Computed values

Formula  Space group  System  Functional  Remark  Result  measured
AsCu$_{2}$Ga$_{4}$PSe$_{4}$  C222  -  GGA-PBEsol  -  ΔH$_{f}$ -0.41 eV atom⁻¹  -
VBPO  P4/nmm  -  MS2  doubtful: it includes the strain energy of another functional's geometry  ΔH$_{f}$ -0.62 eV atom⁻¹  -
σ-AlTa$_{2}$  P4$_{2}$/mnm  +2.4% biaxial strain in the (110) plane  EAM (force field)  -  atomic volume 18.5 Å³ per atom  -
wolframite-type gallium orthoniobate  -  -  MACE-MPA-0 (machine-learned potential)  -  bulk modulus B 176 GPa  -
Hf$_{2}$RuTi  P4/mmm  -0.75% biaxial strain in the (001) plane  GGA-PBEsol  -  atomic volume 17.7 Å³ per atom  -
V2Pt3S6Se4  P3m1  -  r2SCAN+D3(BJ)  -  calculated bandgap energy 0.00 eV  -
Co  Fm-3m  -  PBEsol+DMFT  -  largest paramagnetic-state d-shell local moment at long times 0.733 μB; largest instantaneous d-electron local moment 1.612 μB; quasiparticle mass enhancement factor m*/m$_{b}$ 2.189  -
Ag$_{2}$CaS$_{4}$Si  Pmn2$_{1}$  -  B3LYP  -  calculated smallest direct gap 3.598 eV; median photon energy of the optical transitions 7.548 eV  -
ordered HfS$_{1.5}$Te$_{0.5}$  P3m1  on the lattice of Pt2S3Te  vdW-DF3-opt2  -  density of states within about 0.2 eV of the Fermi energy 0.233 states/eV per atom  -
MnAu6Zn  C2/m  -  GGA-PBEsol  -  ΔH$_{f}$ -0.09 eV atom⁻¹  -
HfPt2Se3Te3  P3m1  -  OFR2  doubtful: it includes the strain energy of another functional's geometry  ΔH$_{f}$ -0.57 eV atom⁻¹  -
ordered In$_{0.25}$Al$_{0.75}$As$_{0.75}$Sb$_{0.25}$  Amm2  -  B3LYP  -  calculated bandgap energy 1.79 eV  -
AlMo$_{2}$N  P6$_{3}$/mmc  -1% biaxial strain in the (11-20) plane  GGA-PBEsol  -  atomic volume 12.5 Å³ per atom  -
MgHfO3  P4mm  -  PBE0  -  calculated bandgap energy 4.21 eV  -
chalcopyrite zinc silicon diphosphide  I-42d  +1.6% biaxial strain in the (001) plane  mBJ  -  electron effective mass m* 0.41 m0  unstrained ZnSiP2 (I-42d): electron mass 0.4 m_e (single crystal)
Ta3VMn4Co8  Pm-3m  -  CHGNet 0.3.0 (machine-learned potential)  -  atomic volume 12.7 Å³ per atom  -